Simulation summary

When YPtGa3 in I-4m2 is calculated with r²SCAN, the electronic density of states near the Fermi level (within about 0.4 eV) is 0.364 states/eV per atom.
When Ta substituting for W in NbWSe4 in P-3m1 (1 in 6) is calculated with GFN1-xTB (tight binding), the electronic density of states near the Fermi level (within about 0.4 eV) is 0.713 states/eV per atom.
When monoclinic AuAg2 in #8 is calculated with r²SCAN+D3(BJ), the electronic density of states near the Fermi level (within about 0.4 eV) is 0.245 states/eV per atom.
When a freestanding sheet of SnMoS4 is calculated with GGA-PBE, the electronic density of states near the Fermi level (within about 0.4 eV) is 0.358 states/eV per atom.
We ran GGA-PBE on monoclinic Y2Al3SnSi in #8 and found that its electronic density of states near the Fermi level (within about 0.4 eV) is 0.293 states/eV per atom.
We ran vdW-DF-C09 on a neutral interstitial oxygen atom (O_i) in δ3-molybdenum mononitride (32-atom cell) and found that its electronic density of states near the Fermi level (within about 0.4 eV) is 0.423 states/eV per atom.
When a neutral cobalt-site vacancy (VCo) in tetragonal CoNiSi4 in #123 (24-atom cell) is calculated with GGA-PBE, the electronic density of states near the Fermi level (within about 0.4 eV) is 0.266 states/eV per atom.
We ran r²SCAN on a neutral nitrogen-site vacancy (VN) (next to 6 Zr) in rhombohedral Hf3Zr2N5 in #166 (30-atom cell) and found that its electronic density of states near the Fermi level (within about 0.4 eV) is 0.302 states/eV per atom.